| formula | system | theory | remark | stable charge state at the Si VBM [e] | stable charge state at the Si CBM [e] |
|---|---|---|---|---|---|
| SiO2 on a Si(111) substrate | Si dangling bond (backed by three Si, a centre of the Pb family) near the interface, located in Si, interface 2 at a distance of 0.8 Å | HSE06 | one site in one model; shallow levels aren't counted | 1 | -1 |
| H interstitial close to the Si(001)/Si3N4 interface | Δz = 0.5 Å into Si from interface 1, 1 N bonded in the +1 state, 1 Si in the -1 state | HSE06 | one site in one model; shallow levels aren't counted; its depth differs with its charge | 1 | -1 |
| a Si dangling bond (backed by three Si) near the interface of HfSiO4 on Si(001) | 0.7 Å into the Si from interface 1, the upper (001) face of Si against HfSiO4 | HSE06 | one site in one model; shallow levels aren't counted | 1 | -1 |
| H interstitial close to the Si(001)/Si4O5N2 interface | 1.3 Å into Si from interface 1, 1 Si bonds at q = +1, 1 Si bonds at q = -1 | r2SCAN | one site in one model; shallow levels aren't counted; includes a wider rearrangement of the stack; its depth differs with its charge | 1 | -1 |
| interstitial H near the interface of Al2O3 on Si(001) | 1.5 Å into the amorphous Al2O3 from interface 2, the lower (001) face of Si against Al2O3, bonded to 1 O at charge +1, bonded to 1 Si at charge -1 | HSE06 | one site in one model; shallow levels aren't counted; its depth differs with its charge | 1 | -1 |
| interstitial H near the interface of HfO2 on Si(001) | 0.9 Å into the Si from interface 1, the upper (001) face of Si against HfO2, bonded to 1 O at charge +1, bonded to 1 Si at charge -1 | r2SCAN | one site in one model; shallow levels aren't counted; its depth differs with its charge | 1 | -1 |
| a Si dangling bond (backed by three Si) near the interface of Hf0.5Zr0.5O2/SiO2 on Si(001) | 0.6 Å into the Si from interface 1, the upper (001) face of Si against SiO2 | TASK | one site in one model; shallow levels aren't counted | 0.00 | -1 |